Crystal  Symmetry  Case  Method  Result  lab value
In₂CdBa₂O₆  C2/m  -  DFT-r2SCAN  mass per unit volume 6.098 g/cc; mean nearest-neighbor separation 2.121 Å; unit cell dimension a 10.59 Å; length of lattice vector b 6.332 Å; unit cell dimension c 6.367 Å; lattice angle β of the conventional cell 114.7 °  -
Al₂RuTi  F-43m  +1.2% (001) biaxial strain  DFT-r2SCAN  mass per unit volume 5.853 g/cc; mean nearest-neighbor separation 2.655 Å; shortest Ti nearest-neighbour distance 2.655 Å; largest Ti–ligand distance in the first coordination shell 2.655 Å; perpendicular strain ε_⊥ along the (001) normal -1.790 %  -
Y₂SiS  R-3m  -  DFT-r2SCAN  mass per unit volume 4.220 g/cc; mean nearest-neighbor separation 2.853 Å; unit cell dimension a 4.032 Å; unit cell dimension c 19.96 Å; mean distance d_avg of the 6 nearest atoms from the Y site 2.861 Å  -
Pd₃NiNb₄Hf₄  I4mm  -  DFT-r2SCAN  mass per unit volume 11.39 g/cc; mean nearest-neighbor separation 2.732 Å; unit cell dimension a 4.805 Å; unit cell dimension c 18.49 Å; Pd–neighbour distance averaged over the 14 closest atoms 3.006 Å; Ni–neighbour distance averaged over the 14 closest atoms 2.996 Å  -
Pb₂Na₂Se₃  C2/m  -  DFT-r2SCAN  mass per unit volume 5.069 g/cc; mean nearest-neighbor separation 2.816 Å; unit cell dimension a 14.59 Å; length of lattice vector b 4.460 Å; unit cell dimension c 7.493 Å; lattice angle β of the conventional cell 110.4 °  -
IrCoYGe₂  I-4m2  -  DFT-PBEsol  mass per unit volume 9.861 g/cc; mean nearest-neighbor separation 2.528 Å; unit cell dimension a 3.997 Å; unit cell dimension c 10.23 Å; mean distance d_avg of the 16 nearest atoms from the Y site 3.169 Å  -
TiW₃  Ama2  -  DFT-r2SCAN  mass per unit volume 15.45 g/cc; mean nearest-neighbor separation 2.592 Å; unit cell dimension a 5.083 Å; length of lattice vector b 7.130 Å; unit cell dimension c 7.110 Å; mean distance d_avg of the 14 nearest atoms from the Ti site 2.935 Å  -
AuY  Cmcm  -  DFT-r2SCAN  mass per unit volume 9.981 g/cc; mean nearest-neighbor separation 3.009 Å; unit cell dimension a 3.739 Å; length of lattice vector b 10.98 Å; unit cell dimension c 4.634 Å; mean distance d_avg of the 9 nearest atoms from the Au site 3.040 Å  -
Ni₄CaSiP₂  P4/mmm  -  DFT-r2SCAN  mass per unit volume 5.678 g/cc; mean nearest-neighbor separation 2.337 Å; unit cell dimension a 3.843 Å; unit cell dimension c 7.226 Å; mean distance d_avg of the 8 nearest atoms from the Si site 2.320 Å  -
Zn₂Pb₃S₃Te₂  R3m  -  DFT-HSE06  mass per unit volume 6.856 g/cc; mean nearest-neighbor separation 2.739 Å; unit cell dimension a 4.118 Å; unit cell dimension c 54.60 Å; mean distance d_avg of the 6 nearest atoms from the Zn site 2.875 Å  -
Zn₂MgS₃  P-4m2  -  DFT-r2SCAN  mass per unit volume 3.382 g/cc; mean nearest-neighbor separation 2.366 Å; unit cell dimension a 3.867 Å; unit cell dimension c 16.50 Å; mean distance d_avg of the 4 nearest atoms from the S site 2.373 Å  -
SiC₃O₈  C2  -  DFT-PBEsol  mass per unit volume 2.667 g/cc; mean nearest-neighbor separation 1.403 Å; unit cell dimension a 5.882 Å; length of lattice vector b 11.07 Å; unit cell dimension c 4.090 Å; lattice angle β of the conventional cell 116.1 °  -
RuNb₂Ta  F-43m  -  DFT-r2SCAN  mass per unit volume 11.70 g/cc; mean nearest-neighbor separation 2.784 Å; unit cell dimension a 6.429 Å; mean distance d_avg of the 8 nearest atoms from the Nb site 2.784 Å  -
PdAgTa  Ama2  -  DFT-PBEsol  mass per unit volume 13.73 g/cc; mean nearest-neighbor separation 2.763 Å; unit cell dimension a 4.636 Å; length of lattice vector b 4.891 Å; unit cell dimension c 8.433 Å; Pd–neighbour distance averaged over the 10 closest atoms 2.800 Å  -
Mo  Im-3m  -1% uniaxial strain along [110]  DFT-r2SCAN  mass per unit volume 10.24 g/cc; mean nearest-neighbor separation 2.711 Å; shortest Mo nearest-neighbour distance 2.711 Å; largest Mo–ligand distance in the first coordination shell 2.737 Å; mean transverse strain ε_trans 0.310 %  unstrained Mo (bc cubic, Im-3m): density 10.2 g/cm³ (293 K)
Mg₃BaO₄  Pm-3m  -  DFT-r2SCAN  mass per unit volume 4.208 g/cc; mean nearest-neighbor separation 2.383 Å; unit cell dimension a 4.765 Å; Mg–neighbour distance averaged over the 6 closest atoms 2.383 Å; Ba–neighbour distance averaged over the 6 closest atoms 2.383 Å  -
AgScOSe  P4/nmm  -  DFT-HSE06  mass per unit volume 6.179 g/cc; mean nearest-neighbor separation 2.424 Å; unit cell dimension a 3.786 Å; unit cell dimension c 9.291 Å; mean distance d_avg of the 4 nearest atoms from the Sc site 2.120 Å  -
AlGa₄InSb₆  P3m1  -  DFT-r2SCAN  mass per unit volume 5.316 g/cc; mean nearest-neighbor separation 2.676 Å; unit cell dimension a 4.375 Å; unit cell dimension c 21.69 Å; mean distance d_avg of the 4 nearest atoms from the Sb site 2.691 Å  -
PbCs₂Cl₂I₂  I4/mmm  -  DFT-r2SCAN  mass per unit volume 4.254 g/cc; mean nearest-neighbor separation 3.221 Å; unit cell dimension a 5.697 Å; unit cell dimension c 19.19 Å; mean distance d_avg of the 4 nearest atoms from the Pb site 2.848 Å  a = 5.638, c = 18.879 Å (K2NiF4 type, single crystal, 293 K, single-crystal XRD)
Sn₃Sc₃Sr₂BaH₃  R32  -  DFT-r2SCAN  mass per unit volume 4.593 g/cc; mean nearest-neighbor separation 2.573 Å; unit cell dimension a 8.560 Å; unit cell dimension c 13.79 Å; mean distance between the Sc site and its first-shell neighbors 2.298 Å  -
LiYPdGe  F-43m  -  DFT-r2SCAN  mass per unit volume 6.673 g/cc; mean nearest-neighbor separation 2.811 Å; unit cell dimension a 6.492 Å; mean distance d_avg of the 8 nearest atoms from the Ge site 2.811 Å  -
Ru₅Ge  P-3m1  -  DFT-r2SCAN  mass per unit volume 11.53 g/cc; mean nearest-neighbor separation 2.546 Å; unit cell dimension a 4.257 Å; unit cell dimension c 5.303 Å; mean distance between the Ru site and its first-shell neighbors 2.720 Å  -
AuAg₅Ti₂  Cmmm  -  DFT-r2SCAN  mass per unit volume 10.15 g/cc; mean nearest-neighbor separation 2.876 Å; unit cell dimension a 5.766 Å; length of lattice vector b 8.163 Å; unit cell dimension c 5.786 Å; Au–neighbour distance averaged over the 12 closest atoms 2.891 Å  -
ordered GaSe₀.₅S₀.₅  P2/m  -  DFT-HSE06  mass per unit volume 4.161 g/cc; mean nearest-neighbor separation 2.366 Å; unit cell dimension a 5.761 Å; length of lattice vector b 3.762 Å; unit cell dimension c 9.226 Å; lattice angle β of the conventional cell 91.42 °  -
AuTa  P4/mmm  -  DFT-r2SCAN  mass per unit volume 18.13 g/cc; mean nearest-neighbor separation 2.885 Å; unit cell dimension a 2.885 Å; unit cell dimension c 4.158 Å; mean distance d_avg of the 12 nearest atoms from the Au site 2.903 Å  -
InN  P-6m2  -  DFT-r2SCAN  mass per unit volume 8.191 g/cc; mean nearest-neighbor separation 2.361 Å; unit cell dimension a 3.216 Å; unit cell dimension c 2.916 Å; mean distance d_avg of the 6 nearest atoms from the In site 2.361 Å  InN (wurtzite, P63mc): density 6.88 g/cm³ (300 K)
InPd₂Pt₂  Immm  -  DFT-r2SCAN  mass per unit volume 14.94 g/cc; mean nearest-neighbor separation 2.763 Å; unit cell dimension a 2.893 Å; length of lattice vector b 3.933 Å; unit cell dimension c 14.02 Å; mean distance d_avg of the 12 nearest atoms from the In site 2.840 Å  -
Y2VSbO8  I-4m2  -  DFT-r2SCAN  mass per unit volume 4.729 g/cc; mean nearest-neighbor separation 1.873 Å; unit cell dimension a 7.183 Å; unit cell dimension c 6.513 Å; mean distance d_avg of the 4 nearest atoms from the Sb site 1.865 Å  -
Al₅GaSb₆  Pmm2  -  DFT-r2SCAN  mass per unit volume 4.395 g/cc; mean nearest-neighbor separation 2.671 Å; unit cell dimension a 4.370 Å; length of lattice vector b 13.11 Å; unit cell dimension c 6.166 Å; mean distance d_avg of the 4 nearest atoms from the Sb site 2.674 Å  -
Zn₇HgS₇Se  P3m1  -  DFT-r2SCAN  mass per unit volume 4.840 g/cc; mean nearest-neighbor separation 2.352 Å; unit cell dimension a 3.858 Å; unit cell dimension c 25.59 Å; mean distance d_avg of the 4 nearest atoms from the Hg site 2.584 Å  -
AlGaZnSeTe₃  P1  -  DFT-HSE06  mass per unit volume 5.034 g/cc; mean nearest-neighbor separation 2.526 Å; unit cell dimension a 5.934 Å; length of lattice vector b 5.950 Å; unit cell dimension c 7.145 Å; mean distance d_avg of the 4 nearest atoms from the Ga site 2.586 Å  -
Mg3Al2O6  R3m  -  DFT-r2SCAN  mass per unit volume 3.226 g/cc; mean nearest-neighbor separation 1.916 Å; unit cell dimension a 3.137 Å; unit cell dimension c 40.39 Å; mean distance between the Al site and its first-shell neighbors 1.943 Å  -